Calculated properties

1. cesium mercury gallium selenide CsHg2GaSe4 (I222), (100) surface plane, 13.3 Å thin film: DFT (LDA) (remark: doubtful: it includes the strain energy of another functional's geometry) specific surface energy 0.47 J m-2
2. Ga3Al2N3P2 (R3m), (11-20) surface plane, 5.1 Å thin film: DFT (PBEsol) specific surface energy 0.95 J m-2
3. Ca2LaY (P4mm), (110) surface, 10.5 Å film: DFT (PBEsol) specific surface energy 0.71 J m-2
4. intermetallic Nb2VAu (P4/mmm), (110) surface plane, 11.4 Å thin film: DFT (r2SCAN) specific surface energy 1.94 J m-2
5. ScZrTaO6 (P42nm), (100) surface, 4.8 Å film: WC (remark: doubtful: it includes the strain energy of another functional's geometry) specific surface energy 1.21 J m-2
6. intermetallic SrScPd2Al (I-4m2), (100) surface plane, 6.4 Å thin film: HSE12s+SOC (remark: doubtful: it includes the strain energy of another functional's geometry) specific surface energy 1.03 J m-2
7. rubidium lithium lead chloride RbLiPbCl6 (P312), (11-20) surface plane, 13.2 Å thin film: DFT (LDA) (remark: doubtful: it includes the strain energy of another functional's geometry) specific surface energy 0.44 J m-2
8. Sr2Ca2In2N (I41/amd), (110) surface, 3.6 Å film: r2SCAN+D3(BJ)-ATM (remark: doubtful: it includes the strain energy of another functional's geometry) specific surface energy 0.71 J m-2
9. La2Au (Pnma), (001) surface, 4.7 Å film: HSE03 (remark: doubtful: it includes the strain energy of another functional's geometry) specific surface energy 0.72 J m-2
10. FeRh5Ga4 (P4/mmm), (110) surface, 4.2 Å film: hybrid DFT (HSE06) (remark: doubtful: it includes the strain energy of another functional's geometry) specific surface energy 1.75 J m-2
11. cadmium zinc sulfide CdZnS2 (Pna21), (110) surface plane, 10.3 Å thin film: DFT (PBEsol) specific surface energy 0.70 J m-2
12. intermetallic Ti6RhNi5 (C2/m), (100) surface plane, 12.7 Å thin film: DFT (PBEsol) specific surface energy 2.07 J m-2
13. intermetallic HfRuPdGa (I-4m2), (100) surface plane, 4.2 Å thin film: optB88-vdW (remark: doubtful: it includes the strain energy of another functional's geometry) specific surface energy 1.85 J m-2
14. intermetallic Co4Pd (R-3m), (11-20) surface plane, 7.6 Å thin film: DFT (r2SCAN) specific surface energy 2.06 J m-2
15. yttrium platinum telluride Y5PtTe4 (I4/mmm), (110) surface plane, 11.9 Å thin film: BEEF-vdW (remark: doubtful: it includes the strain energy of another functional's geometry) specific surface energy 0.50 J m-2
16. Pd4Au (Immm), (001) surface, 13.9 Å film: DFT (PBEsol) specific surface energy 2.05 J m-2
17. cubic ruthenium diselenide, (001) surface plane, 6.0 Å thin film: DFT (r2SCAN) specific surface energy 1.03 J m-2
18. intermetallic Mg3IrCu (Cmcm), (010) surface plane, 16.4 Å thin film: DFT (PBEsol) specific surface energy 0.61 J m-2
19. HgZn2S2Se (R3m), (11-20) surface, 9.8 Å film: r2SCAN+D3(BJ) specific surface energy 0.37 J m-2
20. intermetallic Nb7Ir6 (R-3m), (10-11) surface plane, 13.4 Å thin film: DFT (r2SCAN) specific surface energy 2.80 J m-2
21. intermetallic Nb6Ru7 (R-3m), (10-11) surface plane, 13.1 Å thin film: HISS (remark: doubtful: it includes the strain energy of another functional's geometry) specific surface energy 2.45 J m-2
22. intermetallic LaRuSn (C2/m), (001) surface plane, 14.9 Å thin film: DFT (PBEsol) specific surface energy 0.90 J m-2
23. silver aluminum sulfide (Pna21), (100) surface plane, 16.4 Å thin film: r2SCAN+D4 specific surface energy 0.66 J m-2
24. intermetallic FeNiCu2 (P4mm), (110) surface plane, 5.3 Å thin film: EAM (force field) specific surface energy 1.62 J m-2